Simulation summary

| Formula | Space group | Theory | Result |
|---|---|---|---|
| SrAu6Ge4 | I-42m | r²SCAN | heat of formation -0.1 eV/atom |
| Co4Si10Y5 | P4/mbm, No. 127 | r²SCAN | number of electrons in occupied 4d states per Y atom 2.3; DOS-weighted average of E − EF over occupied Y 4d states -2.87 eV; number of electrons in occupied 3d states per Co atom 8.0; DOS-weighted average of E − EF over occupied Co 3d states -1.87 eV; number of electrons in occupied 3p states per Si atom 2.8; DOS-weighted average of E − EF over occupied Si 3p states -3.30 eV |
| Ag2AlMg3 | P4/mmm, No. 123 | r²SCAN | real part ε1 of the complex permittivity for 633 nm light -34; ε″(633 nm) 21 |
| AuCoPd6 | P4/mmm, No. 123 | r²SCAN | net magnetic moment μ 0.5 μB per atom |
| CaLa2Mg | Immm, No. 71 | r²SCAN | number of electrons in occupied 5d states per La atom 2.7; DOS-weighted average of E − EF over occupied La 5d states -0.82 eV; number of electrons in occupied 4f states per La atom 0.1; DOS-weighted average of E − EF over occupied La 4f states -0.54 eV |
| CaCsPS4 | P21/m, No. 11 | r2SCAN+rVV10 | hole effective mass along the b axis 0.69 m_e; mh at 2° to [100] 3.8 m_e |
| Cu2PdZr3 | P4/mmm, No. 123 | r²SCAN | ρλ product along the least favorable axis 19.7 ×10⁻¹⁶ Ω m² |
| Pt12ZnGa3 | P4/mmm | r²SCAN | N_5d(EF) of Pt in states/(eV·Pt atom) 0.84; N_3d(EF) of Zn in states/(eV·Zn atom) 0.015; N_4s(EF) of Ga in states/(eV·Ga atom) 0.17; N_4p(EF) of Ga in states/(eV·Ga atom) 0.12 |